| Compound | Space group | System | experiment | Theory | Remark | Magnetization M [Bohr magnetons per atom] |
|---|---|---|---|---|---|---|
| cobalt bismuth oxide (Co2BiO6) | No. 162 | (11-20) surface, 9.7 Å thick | - | HISS | - | 0.22 |
| MoCo2Pt intermetallic | No. 119 | - | - | BLYP | - | 0.41 |
| VSn2 intermetallic | No. 180 | (0001) surface, 4.9 Å thick | - | r²SCAN | - | 1.16 |
| copper manganese selenide (Cu4MnSe4) | No. 121 | (001) surface, 22.2 Å thick | - | GGA-PBEsol | - | 0.33 |
| Pd3Ni7 intermetallic | No. 12 | - | - | HSE | - | 0.71 |
| Sc2MnRh3 intermetallic | No. 65 | (100) surface, 6.5 Å thick | - | r2SCAN+rVV10 | - | 0.77 |
| CoNi5 intermetallic | No. 123 | (101) surface, 4.8 Å thick | - | HSE | doubtful: the cells may be in different spin or electronic states, so their differences needn't come from the stated change | 1.14 |
| Mg4FeRh5 intermetallic | No. 123 | (101) surface, 9.0 Å thick | - | GGA-PBEsol | - | 0.42 |
| TbCoO3 | Pnma | (100) surface, 5.5 Å film | - | GGA-PBEsol | - | 1.60 |
| VRh2Ga intermetallic | No. 139 | - | - | SOGGA | - | 0.10 |
| titanium vanadium germanide (TiVGe) | No. 129 | (001) surface, 14.0 Å thick | - | MVS | - | 0.22 |
| CoCuC8N12 | Cmmm | - | - | r²SCAN | not the ground state; doubtful | 0.10 |
| manganese iron cobalt arsenide (MnFeCo2As2) | No. 26 | - | - | rMS-RPBEl | - | 1.15 |
| Ho2O3 | P-3m1 | - | - | r2SCAN-L | not the ground state | 1.60 |
| RuIr3Co intermetallic | No. 12 | - | - | GGA-PBEsol | - | 0.34 |
| cesium vanadium molybdenum oxide (CsVMo2O8) | No. 164 | (10-10) surface, 14.7 Å thick | - | GGA-PBEsol | - | 0.17 |
| titanium manganese antimonide (TiMn2Sb) | No. 225 | (110) surface, 4.2 Å thick | - | PBEsol+SOC | doubtful | 0.78 |
| L12 Ni3Fe | Pm-3m | - | saturation moment per atom = 1.2 μB (Cu3Au type, ordered, approximate) | HSE | - | 1.51 |
| CrPdP | P-62m | (10-10) surface, 21.9 Å film | - | GGA-PBEsol | - | 1.02 |
| Gd2ZrO5 | Cmcm | (001) surface, 10.9 Å film | - | HSE | - | 1.75 |
| inverse Heusler CoFe2Ge(110) surface | - | 8.0 Å thick | - | r2SCAN+rVV10 | - | 1.65 |
| strontium nickel fluoride (SrNiF4) | - | (010) film, ca. 7 Å thick, in the ordered crystal's own setting, outermost F sites occupied by Br | - | r²SCAN | - | 0.33 |
| CsMnVCl6 | P312 | (11-20) surface, 12.6 Å film | - | r²SCAN | - | 0.78 |
| VCr4Al intermetallic | No. 123 | (101) surface, 5.5 Å thick | - | GGA-PBEsol | - | 0.01 |